Calculated properties

When Al3PAs2 (I-4m2) (+3.6% uniaxial strain along [001], other dimensions held) is calculated with DFT-PBE, the mean NN distance is 2.468 Å, the distance from phosphorus to the closest atom in its first coordination shell is 2.438 Å and the distance from P to its farthest first-shell neighbor is 2.438 Å.
We ran DFT (LDA) on MgZn$_{2}$S$_{3}$ (Cc, #9) (shear strain of +3.6% between the [001] and [010] directions) and found that its mean NN distance is 2.315 Å, its distance from zinc to the closest atom in its first coordination shell is 2.293 Å and its distance from Zn to its farthest first-shell neighbor is 2.315 Å.
We ran DFT-PBEsol on Mo$_{2}$Co$_{3}$Pd$_{3}$ (Pmmm, #47) (constrained to the Mo$_{2}$Co$_{3}$Ni$_{3}$ lattice) and found that its mean NN distance is 2.469 Å and its ⟨d⟩ from the Pd site to its 12 NNs is 2.529 Å.
When Cu$_{2}$InGaO$_{4}$ (P2/m, #10) (constrained to the Cu$_{2}$InAlO$_{4}$ lattice) is calculated with DFT-PBEsol, the mean NN distance is 1.869 Å and the ⟨d⟩ from the Ga site to its 6 NNs is 1.992 Å.
When AgCuAu$_{2}$Sn$_{2}$ (Cmcm, #63) ((001) plane strained biaxially by +2.4%, remaining dimensions unchanged) is calculated with DFT-PBE, the mean NN distance is 2.797 Å, the distance from tin to the closest atom in its first coordination shell is 2.838 Å and the distance from Sn to its farthest first-shell neighbor is 3.235 Å.
When NiPdGe2 (Pmn21) (-4.5% biaxial strain in the (001) plane, other dimensions held) is calculated with DFT (r2SCAN), the mean NN distance is 2.357 Å, the distance from nickel to the closest atom in its first coordination shell is 2.368 Å and the distance from Ni to its farthest first-shell neighbor is 2.835 Å.
We ran DFT-PBEsol on NbTi$_{3}$O$_{8}$ (Pmm2, #25) (shear strain of +4.5% between the [010] and [100] directions) and found that its mean NN distance is 1.869 Å, its distance from oxygen to the closest atom in its first coordination shell is 1.791 Å and its distance from O to its farthest first-shell neighbor is 2.034 Å.
We ran DFT (LDA) on BaFeO$_{3}$ (Pm$\bar{3}$m, #221) (shear strain of +0.75% between the [001] and [110] directions) and found that its mean NN distance is 2.091 Å, its distance from iron to the closest atom in its first coordination shell is 1.933 Å and its distance from Fe to its farthest first-shell neighbor is 1.933 Å.